W (110), bare, reaction Hf(NMe2)4 → C8H23HfN4* + H* (by C-H scission; Hf(NMe2)4 = tetrakis(dimethylamido)hafnium) at a full inhibitor layer of HCOOH (bound by HCOOH → CHO2* + ½ H2; 7.4 per nm²), in-plane cell area 1.48 nm²
functional: r2SCAN+rVV10
remark: the inhibitors move aside, over an unknown barrier
transition-state Bader charge of the reacting W atom: 0.15 e
transition-state Bader charge of the reacting C atom: 0.56 e
transition-state Bader charge of the reacting H atom: -0.20 e